r2SCAN+rVV10 predicts that Al_Hf–V_O complex at the 180° (010) domain wall in orthorhombic Pca2_1 Hf0.5Zr0.5O2 (with the tetragonal pattern reversed and the polar layers in register, which is locally Pbca, cations ordered in planes that alternate along c, charge +1, defect at (0, 0, 0) and (-0.25, -0.25, 0.25) of the non-polar parent's cell, 3-fold O site, one defect per 53 Å² of wall) has a shortest bond of Al (at its best place at the wall) of 1.81 Å, a Bader charge of Al (at its best place at the wall) of 2.59 e, a shortest bond of Al (in its preferred domain) of 1.81 Å and a Bader charge of Al (in its preferred domain) of 2.59 e.
r2SCAN+rVV10 gives aluminum substituted on the hafnium site at the 180° domain wall on (100) in ferroelectric Pca2_1 HfO2 (tetragonal mode in phase across the wall, in-register polar layers, -1 charge state, defect position (0, 0, 0) in nonpolar parent cell units, one defect every 51 Å² of wall) a shortest bond of Al (at its best place at the wall) of 1.88 Å, a Bader charge of Al (at its best place at the wall) of 2.60 e, a shortest bond of Al (in its preferred domain) of 1.89 Å and a Bader charge of Al (in its preferred domain) of 2.59 e.